Calculated properties

Task: estimate the r²SCANh result for Mg₂SnGe₃O₆ (space group Cm, monoclinic) (remark: doubtful: it includes the strain energy of another functional's geometry).
Answer: mixing enthalpy with respect to C2/m MgSn₂O₃ and C2/m MgGe₂O₃ 16.04 meV atom⁻¹

Task: estimate the DFT-r2SCAN result for MgSnGeO₃ (space group Cm, monoclinic) (remark: doubtful: the cell and its end members may not have kept one structure).
Answer: mixing enthalpy with respect to C2/m MgSn₂O₃ and C2/m MgGe₂O₃ 15.29 meV atom⁻¹